- lithium tantalate (Pnma), nitrogen on the oxygen site, site 8d at 0.2 0.6 0.71, in the growth that favours it most: r²SCAN with HSE06 band edges E_form (EF at midgap) 2.16 eV
- La4Cu3MoO12 (001) (P21/m), O termination above La2MoO5: DFT-r2SCAN Cu magnetic moment (topmost sites, within atomic spheres) 0.51 μB
- AuAlTe2 (P42/m), N on Te's site, in the growth that favours it most: r²SCAN+rVV10 with HSE06 band edges formation energy (charge +1, Fermi level at VBM) 2.82 eV, formation energy (charge 0, Fermi level at VBM) 3.34 eV, formation energy (charge -1, Fermi level at VBM) 4.05 eV
- lithium manganese oxide (110) (C2/m), half a layer of Mn termination above Li, from the bulk band edges: DFT-HSE06 CBM depth below vacuum 2.63 eV
- zinc-blende gallium phosphide, indium diffusing interstitially, charge state +1: DFT-HSE06 Em (3D) 1.20 eV
- LiHg2PS4 (Pmn21): DFT-r2SCAN computed Eg^dir (with SOC) 1.73 eV
- InAl4Sb5 (Imm2), neutral vacancy on the antimony sublattice, site 2b at 0 0.5 0.22, Sb-rich: r²SCAN+rVV10 E_f 3.05 eV
- tetragonal Rb2KScF6 (112), 2 F termination above F: DFT-r2SCAN filled surface-state level above Ev 0.61 eV, E_CBM − ESS (lowest unoccupied surface state) 0.34 eV, isotropic part of the surface stress tensor (positive for tension) -0.2 N/m
- Ag2Al2SeS3 (C2), neutral S vacancy, site 4c at 0.25 0.27 0.7, S-rich: DFT-r2SCAN unrelaxed defect formation energy 4.44 eV, variation of the total magnetic moment 0.0 μB
- NixFe1−xMoO4 (x = 0.75) (P2/c), randomly mixed alloy: r²SCAN+U average Ni–O nearest-neighbor distance 2.06 Å, average Fe–O nearest-neighbor distance 2.10 Å
- BaCaCuO3 (C2/m), (11-1) surface, ending in Ba over O: DFT-r2SCAN Δz of surface Ba (positive away from the slab center) 0.04 Å
- Ag3MnBr8 (C2/m): r²SCAN+U+rVV10 net magnetization 0.00 μB per atom